thermal ALD of Ir on Ir(111) from IrH(PF3)4, then HCOOH, doses: 10 Pa for 2 s then 100 Pa for 10 s, with 5 s purges; a mean-field microkinetic model on optB88-vdW//rev-vdW-DF2 (worse than guessing on published processes) (remark: this model missed its lab check; no growth of Ir; that may be false, as this functional puts deposition too far uphill); net Ir growth per cycle (100 °C) 0.0051 atoms/nm²; net Ir growth per cycle (300 °C) 0.044 atoms/nm²; net Ir growth per cycle (400 °C) 0.059 atoms/nm²
two-step thermal ALD of IrSi on the Si termination of IrSi(011) (axis convention b < a < c) with the Ir(CH2CHCH2)3 half-cycle followed by the SiH4 half-cycle, doses: 10 Pa for 2 s then 100 Pa for 10 s, with 5 s purges; a mean-field microkinetic model on optB88-vdW//rev-vdW-DF2 (worse than guessing on published processes) (remark: this model missed its lab check; growth from the precursor alone may be false; the model has no sink for the precursor's carbon, so any that stays limits growth; no growth of IrSi, with solid SiC favoured; that may be false, as this functional puts deposition too far uphill); net Ir growth per cycle (100 °C) 0.00 atoms/nm²; net Si growth per cycle (100 °C) 0.00 atoms/nm²